| Crystal | System | Functional | Remark | Result |
|---|---|---|---|---|
| vitreous Si$_4$O$_5$N$_2$ | reaction Si-N + H2O → Si-OH + H-N of one molecule with one Si-N bond, at one 1.84 Å bond picked for a low transition state and for a low product, with the attacked Si bonded to 3 O and 1 N, and the leaving N to 3 Si at angles of 110° and 142° to the bond | PBE0-D3(BJ) on r2SCAN+rVV10 geometries | barely checked against measurements; a learned potential made the glass; probably about 0.2 eV too low, to judge by coupled cluster on molecules | transition-state energy relative to the gas-phase molecule and pristine glass 0.09 eV; barrier to reaction from the molecule's energetically most favourable state beside the bond 0.29 eV |
| carbon-doped oxide (SiCOH) with two CH3 for every three Si (amorphous Si$_{27}$C$_{18}$O$_{45}$H$_{54}$ model) | reaction Si-O + H2S → Si-SH + H-O of one molecule with one Si-O bond, one site selected for low final-state energy, d(Si–O) = 1.64 Å, ∠Si–O–Si = 134°, attacked Si with 3 O and 1 C neighbors, leaving O with 2 Si | PBE0-D3(BJ) on r2SCAN+rVV10 geometries | barely checked against measurements; the glass is a bond-switching model; probably about 0.2 eV too low, to judge by coupled cluster on molecules; includes a lasting rearrangement of the glass | transition-state energy relative to the gas-phase molecule and pristine glass 1.86 eV |
| amorphous SiO2 with 4.1 OH per nm² | reaction [C4H7O2]* + HfCp(NMe2)3 → NMe2* + [C4H7O2]Hf(C5H5)(NMe2)2 (HfCp(NMe2)3 = (cyclopentadienyl)tris(dimethylamido)hafnium) at a full inhibitor layer of butanoic acid (bound by nPrCOOH + OH* → C4H7O2* + H2O; 3.4 per nm²), 1.45 nm² cell | r2SCAN+rVV10 | not checked against measurements; from a constrained structure, not a true saddle; one patch of a glass that a learned potential made; the slab has a lower form | apparent barrier (transition state vs. separated reactants) 1.23 eV; activation barrier relative to the adsorbed state 2.08 eV |
| vitreous GeO$_2$ | reaction Ge-O + HF → Ge-F + H-O of one molecule with one Ge-O bond, mean from a sample of 3 typical bonds | PBE0-D3(BJ) on r2SCAN+rVV10 geometries | barely checked against measurements; a learned potential made the glass; probably about 0.2 eV too low, to judge by coupled cluster on molecules; at some sites the attacked bond doesn't fully break | transition-state energy relative to the gas-phase molecule and pristine glass 0.65 eV; barrier to reaction from the molecule's energetically most favourable state beside the bond 1.01 eV |
| bare Ru(0001) | reaction HfCpCl3 → Hf(C5H5)Cl2* + Cl* (HfCpCl3 = trichloro(cyclopentadienyl)hafnium) at a full inhibitor layer of acetic acid (bound by AcOH → C2H3O2* + ½ H2; 7.6 per nm²), 1.57 nm² cell | r2SCAN+rVV10 | not checked against measurements; from a constrained structure, not a true saddle; the inhibitors move aside, over an unknown barrier | apparent barrier (transition state vs. separated reactants) 4.98 eV; activation barrier relative to the adsorbed state 5.43 eV; ΔE‡ shift of the TS level by the inhibitor (inhibited − uninhibited, best site on each) 7.86 eV |
| clean W(110) surface | reaction Mo(PhEt)2 → C16H19Mo* + H* (by C-H scission; Mo(PhEt)2 = bis(ethylbenzene)molybdenum) at a full inhibitor layer of butanethiol (bound by BuSH → C4H9* + S* + ½ H2; 2.7 per nm²), 1.48 nm² of surface per supercell | optB88-vdW//r2SCAN+rVV10 | not checked against measurements; a structure isn't fully relaxed; an unconfirmed saddle; the inhibitors move aside, over an unknown barrier | apparent barrier (transition state vs. separated reactants) 0.23 eV; ΔE‡ shift of the TS level by the inhibitor (inhibited − uninhibited, best site on each) 3.12 eV |
| bare Pt(111) | reaction MoCl5 → MoCl4* + Cl* at a full inhibitor layer of acetylacetone (enol) (bound by Hacac → C5H7O2* + ½ H2; 2.4 per nm²), 1.67 nm² cell | optB88-vdW//r2SCAN+rVV10 | not checked against measurements; a higher saddle may lie on the way; a surface atom is drawn up, over an unknown barrier; an unconfirmed saddle; the inhibitors move aside, over an unknown barrier | apparent barrier (transition state vs. separated reactants) 0.97 eV; activation barrier relative to the adsorbed state 1.87 eV; ΔE‡ shift of the TS level by the inhibitor (inhibited − uninhibited, best site on each) 3.31 eV |
| amorphous Si$_3$N$_4$ surface with 4.3 NH$_2$ nm⁻² and 4.3 NH nm⁻² | reaction N-H* + Ru(EtCp)2 → N-Ru(EtCp)* + EtCpH (Ru(EtCp)2 = bis(ethylcyclopentadienyl)ruthenium) at a full inhibitor layer of butanoic acid (bound by nPrCOOH + NH2* → C4H7O2* + NH3; 4.3 per nm²), less one molecule per cell,, 1.16 nm² of surface per supercell | rev-vdW-DF2//r2SCAN+rVV10 | not checked against measurements; an unconfirmed saddle; its edge-sharing tetrahedra may be unusually reactive; one patch of a glass that a learned potential made; the slab has a lower form | apparent barrier (transition state vs. separated reactants) 3.36 eV; activation barrier relative to the adsorbed state 4.04 eV; ΔE‡ shift of the TS level by the inhibitor (inhibited − uninhibited, best site on each) 1.74 eV |
| bare TiN(100) | reaction [C4H9O3P]H* + RuCp2 → [C4H9O3P]Ru(C5H5)* + CpH (RuCp2 = bis(cyclopentadienyl)ruthenium) at a full inhibitor layer of butylphosphonic acid (bound by BuPO3H2 → PC4H10O3* + ½ H2; 5.6 per nm²), less one molecule per cell,, 1.78 nm² cell | r2SCAN+rVV10 | not checked against measurements | apparent barrier (transition state vs. separated reactants) 2.29 eV; activation barrier relative to the adsorbed state 2.90 eV; energy change of reaction from isolated reactants to adsorbed products 2.22 eV; ΔE$_r$ for non-interacting reactants going to non-interacting products 2.24 eV |
| fluorosilicate glass (SiOF) with 7% F (modelled as Si36F8O68) | reaction Si-F + HBr → Si-Br + HF of one molecule with one Si-F bond, at one 1.59 Å bond picked for a low transition state, with the attacked Si bonded to 1 F and 3 O, and the leaving F to 1 Si | PBE0-D3(BJ) on r2SCAN+rVV10 geometries | barely checked against measurements; the glass is a bond-switching model; probably about 0.2 eV too low, to judge by coupled cluster on molecules | transition-state energy relative to the gas-phase molecule and pristine glass 1.45 eV; barrier to reaction from the molecule's energetically most favourable state beside the bond 1.67 eV |
| bare Mo(110) | reaction Ru(EtCp)(dmpd) → C14H19Ru* + H* (by C-H scission; Ru(EtCp)(dmpd) = (2,4-dimethylpentadienyl)(ethylcyclopentadienyl)ruthenium), 1.12 nm² cell | RPBE//r2SCAN+rVV10 | r2SCAN+rVV10 missed its lab check on barriers; a lower path may exist | apparent barrier (transition state vs. separated reactants) 0.00 eV |
| BPSG with an atomic ratio B:P:Si = 3:2:14 (modeled as Si$_{28}$B$_6$P$_4$O$_{75}$) | reaction Si-O + HF → Si-F + H-O of one molecule with one Si-O bond, single reaction site picked for a low TS: breaking bond 1.6 Å, first shell of attacked Si 4 O, first shell of leaving O 2 Si, angle at leaving atom 138° | PBE0-D3(BJ) on r2SCAN+rVV10 geometries | barely checked against measurements; the glass is a bond-switching model; probably about 0.2 eV too low, to judge by coupled cluster on molecules; the highest of 2 saddles | transition-state energy relative to the gas-phase molecule and pristine glass 0.65 eV; barrier to reaction from the molecule's energetically most favourable state beside the bond 0.91 eV |
| a-HfO$_2$ with an OH site density of 6.7 sites/nm² | reaction [C2H3O2]* + Hf(MeCp)2Me2 → Me* + [C2H3O2]Hf(MeCp)2Me* (Hf(MeCp)2Me2 = dimethylbis(methylcyclopentadienyl)hafnium) at a full inhibitor layer of acetic acid (bound by AcOH + OH* → C2H3O2* + H2O; 6.7 per nm²), less one molecule per cell,, 1.19 nm² of surface per supercell | optB88-vdW//r2SCAN+rVV10 | not checked against measurements; one patch of a glass that a learned potential made | apparent barrier (transition state vs. separated reactants) 0.59 eV; activation barrier relative to the adsorbed state 1.64 eV; energy change of reaction from isolated reactants to adsorbed products 0.27 eV |
| a-TiO$_2$ with an OH site density of 4.1 sites/nm² | reaction [C6H6N]* + MoO2Cl2 → Cl* + [C6H6N]MoO2Cl at a full inhibitor layer of aniline (bound by aniline + OH* → C6H6N* + H2O; 2.7 per nm²), 1.46 nm² of surface per supercell | r2SCAN+rVV10 | not checked against measurements; an unconfirmed saddle; one patch of a glass that a learned potential made | apparent barrier (transition state vs. separated reactants) -0.61 eV; activation barrier relative to the adsorbed state 0.86 eV |
| amorphous WO$_3$ with 4.1 OH/nm² (model of the native oxide on W) | reaction O-H* + HfCl4 → O-HfCl3* + HCl at a full inhibitor layer of bis(dimethylamino)dimethylsilane (bound by SiMe2(NMe2)2 + 2 H* → SiC4H13N* + C2H7N; 2.0 per nm²), less one molecule per cell,, 1.46 nm² of surface per supercell | optB88-vdW//r2SCAN+rVV10 | not checked against measurements; an unconfirmed saddle; one patch of a glass that a learned potential made | apparent barrier (transition state vs. separated reactants) -1.40 eV; activation barrier relative to the adsorbed state 0.62 eV; ΔE‡ shift of the TS level by the inhibitor (inhibited − uninhibited, best site on each) -0.61 eV |
| amorphous MoO$_3$ with an OH density of 4.1 nm⁻², as a model of native Mo oxide | reaction O-H* + MoCl5 → O-MoCl4* + HCl at a full inhibitor layer of aniline (bound by aniline + OH* → C6H6N* + H2O; 2.7 per nm²), 1.46 nm² of surface per supercell | HSE06-D3(BJ)//r2SCAN+rVV10 | not checked against measurements; a higher saddle may lie on the way; a structure isn't fully relaxed; from a constrained structure, not a true saddle; one patch of a glass that a learned potential made | apparent barrier (transition state vs. separated reactants) -0.52 eV; activation barrier relative to the adsorbed state 0.73 eV; ΔE‡ shift of the TS level by the inhibitor (inhibited − uninhibited, best site on each) -0.40 eV |
| clean Ir(111) surface | reaction MoOCl4 → MoOCl3* + Cl*, 1.02 nm² of surface per supercell | r2SCAN+rVV10 | this method missed its lab check on barriers; other bonds change too | apparent barrier (transition state vs. separated reactants) -3.28 eV |
| a-Ta$_2$O$_5$ with an OH site density of 4.7 sites/nm² | reaction Ru(tmm)(CO)3 → Ru(tmm)(CO)2* + CO (Ru(tmm)(CO)3 = tricarbonyl(trimethylenemethane)ruthenium) at a full inhibitor layer of trimethoxy(propyl)silane (bound by Si(nPr)(OMe)3 + H* → SiC5H13O2* + CH4O; 1.6 per nm²), 1.27 nm² of surface per supercell | r2SCAN+rVV10 | not checked against measurements; an unconfirmed saddle; one patch of a glass that a learned potential made; the slab has a lower form | apparent barrier (transition state vs. separated reactants) 1.01 eV; activation barrier relative to the adsorbed state 1.71 eV; ΔE‡ shift of the TS level by the inhibitor (inhibited − uninhibited, best site on each) 0.32 eV |
| a-Al$_2$O$_3$ with an OH site density of 7.2 sites/nm² | reaction MoOF4 → MoOF3* + F* at a full inhibitor layer of bis(dimethylamino)dimethylsilane (bound by SiMe2(NMe2)2 + H* → SiC4H12N* + C2H7N; 1.8 per nm²), 1.11 nm² of surface per supercell | r2SCAN+rVV10 | not checked against measurements; one patch of a glass that a learned potential made; the slab has a lower form; the top may be a constrained point on the way into the layer | apparent barrier (transition state vs. separated reactants) -0.39 eV; ΔE‡ shift of the TS level by the inhibitor (inhibited − uninhibited, best site on each) 0.30 eV |
| clean Cu(111) surface | reaction [C5HF6O2]* + HfCp(NMe2)3 → NMe2* + [C5HF6O2]Hf(C5H5)(NMe2)2* (HfCp(NMe2)3 = (cyclopentadienyl)tris(dimethylamido)hafnium) at a full inhibitor layer of hexafluoroacetylacetone (enol) (bound by Hhfac → C5HO2F6* + ½ H2; 2.7 per nm²), less one molecule per cell,, 1.48 nm² of surface per supercell | r2SCAN+rVV10 | not checked against measurements | apparent barrier (transition state vs. separated reactants) 0.00 eV; activation barrier relative to the adsorbed state 1.24 eV; energy change of reaction from isolated reactants to adsorbed products -0.67 eV |
| Ge(111):Cl with one Cl per top Ge | etch step (*Ge)3GeCl + Cl(g) → (*Ge)2GeCl2 + *Ge• (Cl• breaking the Ge-Ge back bond), periodic surface cell, 1.25 nm² in area | r2SCAN+rVV10 | this method missed its lab check on barriers; a barrierless path may exist; a lower path may exist; its electronic state is in doubt; semilocal DFT tends to lower or remove radicals' barriers; the saddle may be that of another motion; without the halogen atom's spin-orbit coupling | energy of the transition state relative to the isolated reactants 0.05 eV |
| hydroxylated monoclinic ZrO$_2$($\bar{1}$11) facet bearing 4.5 bridging OH groups per square nanometer | reaction O-H* + Ru(tmm)(CO)3 → O-Ru(CO)3(tmm·H)* (Ru(tmm)(CO)3 = tricarbonyl(trimethylenemethane)ruthenium) at a full inhibitor layer of butanal (bound by butanal + H* → C4H9O*; 3.0 per nm²), less one molecule per cell,, 1.33 nm² of surface per supercell | HSE06-D3(BJ)//r2SCAN+rVV10 | not checked against measurements; from a constrained structure, not a true saddle; the true top may be higher | apparent barrier (transition state vs. separated reactants) 0.14 eV; activation barrier relative to the adsorbed state 1.18 eV; ΔE‡ shift of the TS level by the inhibitor (inhibited − uninhibited, best site on each) -0.05 eV |
| hydrogenated amorphous silicon carbonitride (SiCN:H) with 39% H (modelled as Si36N22C28H54) | reaction Si-H + H2 → Si-H + H2 of one molecule with one Si-H bond, at one 1.48 Å bond picked for a low transition state, with the attacked Si bonded to 1 H and 3 C, and the leaving H to 1 Si | PBE0-D3(BJ) on r2SCAN+rVV10 geometries | barely checked against measurements; the glass is a bond-switching model; other bonds change too; probably about 0.2 eV too low, to judge by coupled cluster on molecules; the highest of 2 saddles | transition-state energy relative to the gas-phase molecule and pristine glass 1.69 eV; barrier to reaction from the molecule's energetically most favourable state beside the bond 1.55 eV |
| organosilicate glass (SiCOH) with CH2 as a quarter of its bridges (modelled as Si32C16O48H32) | reaction Si-O + HBr → Si-Br + H-O of one molecule with one Si-O bond, at one 1.6 Å bond picked as typical, with the attacked Si bonded to 4 O, and the leaving O to 2 Si at an angle of 158° to the bond | rev-vdW-DF2 on r2SCAN+rVV10 geometries | barely checked against measurements; the glass is a bond-switching model; probably about 0.2 eV too low, to judge by coupled cluster on molecules; the attacked bond doesn't fully break | transition-state energy relative to the gas-phase molecule and pristine glass 1.67 eV; barrier to reaction from the molecule's energetically most favourable state beside the bond 2.04 eV |